DFT results

ordered In0.625Ga0.125Al0.25As (Amm2, No. 38) was studied in DFT-r2SCAN, where its E_f equals -0.44 eV per atom.
Within DFT-HSE06, Ti3N4 (titanium(IV) nitride) (Pnma, No. 62) is found to have an E_f of -1.49 eV per atom.
Within rVV10, a sheet of Mo3S3SeTe2 (Cm) (1 layer) is found to have an E_f of -0.53 eV per atom.
MnPd2Ga (I4/mmm) was studied in MACE-MPA-0 (machine-learned potential), where its E_f equals -0.50 eV per atom. As measured, MnPd2Ga (L21, Fm-3m) has a formation enthalpy of -218 kJ/mol, or -0.565 eV/atom.
Co2AuCu3Sn6 (P312) was studied in DFT-HSE06 (remark: doubtful: it includes the strain energy of another functional's geometry), where its E_f equals 0.06 eV per atom.
Within PET-MAD-S 1.6 (machine-learned potential), GaCu4Ge (Imma, No. 74) is found to have an E_f of 0.00 eV per atom.
SrSe3 (P-42_1m, No. 113) was studied in r2SCAN+rVV10, where its E_f equals -1.16 eV per atom.
MgCd2Hg2S5 (Imm2) was studied in MACE-MPA-0 (machine-learned potential), where its E_f equals -0.59 eV per atom.
ordered Ga0.5Al0.5Sb0.5P0.5 (Pm, No. 6) was studied in DFT-r2SCAN (remark: doubtful: it includes the strain energy of another functional's geometry), where its E_f equals -0.37 eV per atom.
Within DFT-PBEsol, NbBa2N3 (C2/c, No. 15) is found to have an E_f of -1.13 eV per atom.
Within rSCAN, In3S4 (Fd-3m) (remark: doubtful: it includes the strain energy of another functional's geometry) is found to have an E_f of -0.67 eV per atom.
Within DFT-PBEsol, Zn2Ni3La (Cmcm, No. 63) is found to have an E_f of -0.28 eV per atom.
cubic cesium sodium lanthanum bromide was studied in DFT-r2SCAN, where its E_f equals -2.24 eV per atom.
Al2Ga4PSb3As2 (P1, No. 1) was studied in PET-OMat-S (machine-learned potential), where its E_f equals -0.23 eV per atom.
Within DFT-HSE06, V3Ti (P4/nmm, No. 129) (remark: doubtful: it includes the strain energy of another functional's geometry) is found to have an E_f of 0.05 eV per atom.
Y2CF2 (P-3m1, No. 164) was studied in WC (remark: doubtful: it includes the strain energy of another functional's geometry), where its E_f equals -2.57 eV per atom.
ZnAuYLa (P4mm, No. 99) was studied in PET-MAD-S 1.6 (machine-learned potential), where its E_f equals -0.61 eV per atom.
KCsTe3 (Cmc2_1, No. 36) was studied in MS2, where its E_f equals -0.80 eV per atom.
AlMoWTi (F-43m, No. 216) was studied in SOGGA (remark: doubtful: it includes the strain energy of another functional's geometry), where its E_f equals -0.11 eV per atom.
Within DFT-PBEsol, Sc3Co2Zn (P4/mmm) is found to have an E_f of -0.38 eV per atom.
ordered MoReS2.5TeSe0.5 (Pm, No. 6) was studied in r2SCAN+rVV10+SOC (remark: doubtful: it includes the strain energy of another functional's geometry), where its E_f equals -0.54 eV per atom.
Within GAM, Ca3ScNBiSb (C2/c, No. 15) is found to have an E_f of -0.64 eV per atom.
SnCo8 (I4/mmm, No. 139) was studied in DFT-HSE06 (remark: doubtful: it includes the strain energy of another functional's geometry), where its E_f equals -0.07 eV per atom.
Within BEEF-vdW, Al2B4SbAs5 (Cm) (remark: doubtful: it includes the strain energy of another functional's geometry) is found to have an E_f of 0.13 eV per atom.
AuCaSrO2Cl (P2/m, No. 10) was studied in DFT-r2SCAN, where its E_f equals -2.34 eV per atom.
Within PET-OMat-S (machine-learned potential), WTa2 (Cmcm, No. 63) is found to have an E_f of -0.07 eV per atom.
PdFeLa2O6 (R-3, No. 148) was studied in DFT-r2SCAN (remark: not the ground state), where its E_f equals -2.44 eV per atom.
Within SevenNet-0 (machine-learned potential), a 2D form of MnPSe4 (C2/m, No. 12) (layer number N = 1) (remark: doubtful: it includes the strain energy of another functional's geometry) is found to have an E_f of -0.10 eV per atom.
Within DFT-PBEsol, Mg3N2 (R-3c) is found to have an E_f of -0.77 eV per atom. Experimentally, Mg3N2 (Ia-3) has a formation enthalpy of -461.1 kJ/mol (298 K).
In2Al3GaAs4Sb2 (P1) was studied in DFT-HSE06, where its E_f equals -0.41 eV per atom.
PbNa2K2O4 (C2/m, No. 12) was studied in vdW-DF-cx (remark: doubtful: it includes the strain energy of another functional's geometry), where its E_f equals -1.46 eV per atom.
Within PET-MAD-S 1.6+D3(BJ) (machine-learned potential), RhSbSe4 (C2/m, No. 12) is found to have an E_f of -0.38 eV per atom.